First-principles data

Compound & Space group & System & Theory & Remark & Result & measured \\
\hline
Cu3Ag5 & #12 & Mn_Cu (12-fold site), 1 in 9 & HSE & - & spin polarisation near the Fermi level -5.28 %; net spin moment of the cell 4.736 μB; largest spin moment on one atom 4.433 μB & - \\
AuYSi & #186 & Vac_Au (q = 0), 24-atom cell, from the pure elements & HSE & doubtful: it includes the strain energy of another functional's geometry & defect formation energy 2.04 eV & - \\
TaOI2 & - & two-dimensional structure & HSE & - & electron affinity 3.83 eV & - \\
La2Se3 (lanthanum(III) selenide) & #11 & Te_Se (4-fold site), 1 in 24 & MN12-SX & - & calculated widest gap near the Fermi level 1.404 eV; calculated gap between filled and empty levels 1.404 eV & undoped La2Se3 (I-43d): band gap = 2.3 eV \\
Al2InNP2 & #44 & (100) surface plane, 5.6 Å film & HSE12s & - & calculated band gap 1.64 eV & - \\
RaGa2Br6 & R3 & - & HSE06+D3(BJ) & - & calculated smallest direct gap 4.215 eV & - \\
GeO2 (germanium dioxide) & - & (001) surface slab, about 10 Å thick, with S for the outermost O & HSE & - & calculated smallest direct gap 3.501 eV & - \\
Pd3Co5 & #156 & - & HISS & doubtful: the run may have ended in a false, metastable or unconverged electronic or spin state & net moment 1.29 μB per atom & - \\
Y3Ca & #194 & - & SevenNet-l3i5 (machine-learned potential) & - & energy of formation 0.10 eV per atom & - \\
Zn2CdMg2Se5 & #119 & (100) surface plane, 6.2 Å film & r2SCAN+D4 & - & electron affinity 3.55 eV & - \\
NiRhMg4 & #123 & (110) surface plane, 4.4 Å film & HSE & - & work function 3.68 eV & - \\
ZnLaCa & #107 & (100) surface plane, 3.6 Å film & r²SCAN & - & work function 2.85 eV & - \\
Ni9Hf2Mg & #12 & Cu_Ni (site 2 of 3), 1 in 27 & r²SCAN & doubtful: it includes the strain energy of another functional's geometry & substitution energy -0.04 eV & - \\
VNiNa2F7 & #74 & neutral vanadium-on-Ni antisite, 44-atom cell, from the pure elements & r²SCAN & not the ground state; doubtful: two programs disagree under PBEsol & defect formation energy -2.73 eV & - \\
GaCo2Fe & #225 & Be_Fe, 1 in 8 & r²SCAN & doubtful: it includes the strain energy of another functional's geometry & substitution energy 0.99 eV & - \\
AlCaSiH & #156 & (11-20) surface plane, 8.2 Å film & HSE & - & surface energy 0.97 J/m² & - \\
W4Ti3 & #166 & (0001) surface plane, 19.0 Å film & r2SCAN+SOC & - & work function 4.51 eV & - \\
Cd4Se3Te & #6 & Vac_Se (q = 0) (site 3 of 3), 32-atom cell & CAM-B3LYP+SOC & - & calculated widest gap near the Fermi level 3.934 eV; calculated gap between filled and empty levels 3.934 eV & - \\
Ga4V2Zr & #139 & Hf_Zr, 1 in 4 & GGA-PBEsol & - & density of states within about 0.4 eV of the Fermi level 0.476 states/eV per atom & - \\
TiYNO2 & #24 & S_N, 1 in 8 & PET-OMat-S (machine-learned potential) & - & substitution energy 1.22 eV & - \\
HfGeO4 & Cmmm & - & GGA-PBEsol & - & energy of formation -2.65 eV per atom & - \\
MoW3Ta & #42 & - & WC & - & density of states within about 0.4 eV of the Fermi level 0.476 states/eV per atom & - \\
Cu2Sc3 & #123 & (101) surface plane, 12.6 Å film & GGA-PBEsol & - & work function 3.69 eV & - \\
Ti2NbTe6 & #12 & two-dimensional structure, 1 layer & r2SCAN+D3(BJ) & - & work function 4.77 eV & - \\
CrHfP & #62 & - & r²SCAN & - & net moment 0.46 μB per atom & - \\
Mg2SeCl2 & #164 & - & r2SCAN+D3(BJ) & - & volume 21.3 Å³ per atom & - \\
La3Sb & Pm-3m & neutral N interstitial, 32-atom cell, Sb-rich & r²SCAN & - & defect formation energy -2.46 eV & - \\
ZnNi5Sc4 & #123 & (110) surface plane, 8.8 Å film & r²SCAN & doubtful & density of states within about 0.2 eV of the Fermi level 0.519 states/eV per atom & - \\
GaZn2AgS4 & #121 & (100) surface plane, 5.5 Å film & r²SCAN & - & ionization potential 6.25 eV & - \\
Rh3MnCa2 & #166 & - & HISS & - & density of states within about 0.4 eV of the Fermi level 0.313 states/eV per atom; largest spin moment on one atom 4.232 μB & - \\
Pt4Pd2Fe2V & #8 & - & MACE-MPA-0 (machine-learned potential) & - & volume 14.5 Å³ per atom & - \\
Ge7SiC4 & #156 & - & r²SCAN & - & density of states within about 0.4 eV of the Fermi level 0.167 states/eV per atom & - \\